Simulation summary

At the r2SCAN+D3(BJ) level, β′-AgZn ([001]–[110] shear strain: +2.25%) shows a density of states within about 0.2 eV of the Fermi energy of 0.230 states/eV per atom, a mean carrier speed at the Fermi energy of 14.82 10⁵ m/s, a strain energy Es of 1.260 meV per atom and a shearing stress (τ) of 1.413 GPa. At the PBE level, Mg6InSn (P4/mmm) shows a density of states within about 0.2 eV of the Fermi energy of 0.417 states/eV per atom. According to WC, monoclinic Ir₂PtNiSi₄ (iridium platinum nickel silicide) (Pm, #6) has a density of states within about 0.2 eV of the Fermi energy of 0.198 states/eV per atom. At the PBEsol level, monoclinic W₂MoSi₆ (tungsten molybdenum silicide) (C2/m, #12) (-3% isotropic strain within the (001) plane) shows a density of states within about 0.2 eV of the Fermi energy of 0.098 states/eV per atom. According to r2SCAN, rhombohedral Ag₂SeTe (R-3m, #166) has a density of states within about 0.2 eV of the Fermi energy of 0.450 states/eV per atom and a mean carrier speed at the Fermi energy of 8.121 10⁵ m/s. According to LDA, orthorhombic YNbCoAu intermetallic (Amm2, #38) (P = 3 GPa) has a density of states within about 0.2 eV of the Fermi energy of 0.530 states/eV per atom and a mean carrier speed at the Fermi energy of 3.427 10⁵ m/s. According to PBE, La3ScGe3 (P-6m2) (remark: doubtful) has a density of states within about 0.2 eV of the Fermi energy of 0.326 states/eV per atom. According to PW91, WMoN2 (P-3m1) (+4.5% shear strain between [0001] and [1-100]) has a density of states within about 0.2 eV of the Fermi energy of 0.460 states/eV per atom and a mean carrier speed at the Fermi energy of 7.008 10⁵ m/s.